Computed values

Formula; Case; Method; Remark; Result
α-cristobalite SiO2(101) with 4.9 single silanols per nm²; band of the O-H stretch of hydrogen-bonded OH bonded to Hf and Si (one mode per cell) at the reacting site before the step O-HfBr3* + H2O → O-HfBr2(OH)* + HBr (earlier: HfBr4 binds at O-H and loses Br as HBr), 1.6 nm² cell; rev-vdW-DF2; such values missed their lab check in r2SCAN+rVV10; harmonic frequency 3368 1/cm
clean Ru(0001) surface; "band of the C-H stretch of CH3 bonded to C (the lower in wavenumber of 2 such; one mode per cell) at the reacting site after the step AlMe2(OiPr) → AlMe(OiPr)* + Me*, lateral cell size 1.0 nm²"; rev-vdW-DF2; "such values missed their lab check in r2SCAN+rVV10; the product may have lower forms"; harmonic frequency 2822 1/cm
2H-aluminium nitride; defect pair of hydrogen at an interstitial site and a magnesium substitutional on aluminum, charge 0, Cs symmetry, local vibrational mode: the 2nd highest of 3, a bend or wag of H across its bond to N; RPBE at r2SCAN's lattice; -; harmonic vibrational frequency 994 1/cm
(110)-oriented silicon with hydrogen surface termination outside the reaction site; band of the symmetric Ge-H stretch of GeH3 bonded to Ge (2 modes per cell) at the reacting site after the step Ge2H6(g) → GeH3* + GeH3* (at two bonded surface atoms (bare Ge and bare Ge)), lateral cell size 1.3 nm²; r2SCAN+rVV10; the product may have lower forms; "intensity-weighted average harmonic wavenumber 2114 1/cm; 0→1 transition wavenumber (Morse oscillator estimate) 2036 1/cm; harmonic wavenumber with deuterium substituted for hydrogen 1499 1/cm"
(0001) face of beta-Si3N4 carrying 6.0 NH2 sites and 6.0 NH sites per nm²; "band of the rock of NH2 bonded to Si (mixed with the bend of NH bonded to two Si; the lower in wavenumber of 2 such; one mode per cell) at the reacting site before the step N-MoF5* + NH3 → N-MoF4(NH2)* + HF (earlier: MoF6 binds at N-H and loses F as HF; one surface proton had also moved), lateral cell size 1.5 nm²"; rev-vdW-DF2; such values missed their lab check in r2SCAN+rVV10; harmonic frequency 791 1/cm
hydroxylated monoclinic HfO2(-111), with 2.3 terminal OH and 2.3 bridging OH per nm²; "band of the bend of OH bonded to two Hf (the higher in wavenumber of 2 such; one mode per cell) at the reacting site before the step O-H* + InMe3 → O-InMe2* + CH4, 1.3 nm² cell"; rev-vdW-DF2; such values missed their lab check in r2SCAN+rVV10; harmonic frequency 1080 1/cm
wurtzite gallium mononitride; defect pair of a silicon substitutional on gallium and a lithium substitutional on gallium, charge 0, Cs symmetry, local vibrational mode: the 4th highest of 11, mainly a stretch of N-Si; r2SCAN; may lie within the host's longitudinal optical band; "harmonic vibrational frequency 756 1/cm; harmonic vibrational frequency with silicon-30 substituted for the defect's silicon-28 atom 752 1/cm"
clean Mo(110) surface; band of the C-H stretch of CH3 bonded to three Mo (one mode per cell) at the reacting site after the step GaMe3 → GaMe2* + Me*, lateral cell size 1.1 nm²; r2SCAN+rVV10; "such values missed their lab check in r2SCAN+rVV10; the product may have lower forms"; "harmonic frequency 2913 1/cm; 0→1 transition wavenumber (Morse oscillator estimate) 2771 1/cm; harmonic wavenumber with deuterium substituted for hydrogen 2140 1/cm"
4H-carborundum; defect pair of a beryllium substitutional on silicon and a boron substitutional on silicon, 4H polytype, charge -1, C1 symmetry, local vibrational mode: the 3rd highest of 3, mostly of atoms other than the defect's B and Be, in a phonon gap; RPBE at r2SCAN's lattice; its lab check passed, but had no case like this; harmonic vibrational frequency 700 1/cm
amorphous InGaZnO4 with 6.9 OH/nm²; "band of the Si-H stretch of SiH2 bonded to N and O (the lower in wavenumber of 2 such; one mode per cell) at the reacting site before the step O-SiH2(NHtBu)* + H2O → O-SiH2(OH)* + tBuNH2 (earlier: SiH2(NHtBu)2 binds at O-H and loses NHtBu as tBuNH2), lateral cell size 1.2 nm²"; r2SCAN+rVV10; "such values missed their lab check in r2SCAN+rVV10; one small patch, and a learned potential made the glass"; "harmonic frequency 2155 1/cm; 0→1 transition wavenumber (Morse oscillator estimate) 2077 1/cm; harmonic wavenumber with deuterium substituted for hydrogen 1548 1/cm"